Computed values

the reactant complex of the gas-phase protolysis Sc(N(CH3)2)3 + HCOOH → Sc(N(CH3)2)2(HCOO) + HN(CH3)2, singlet by ωB97X-D3(BJ) → r_Sc–N (bond cleaved in the reaction) 2.00 Å, Mayer bond index of the Sc-N bond that the reaction cleaves 0.88, r_H–O (bond cleaved in the reaction) 0.97 Å, Mayer bond index of the H-O bond that the reaction cleaves 0.94, Sc-O bond distance (bond that forms during the reaction) 2.30 Å, Sc-O Mayer bond order (bond formed by the reaction) 0.14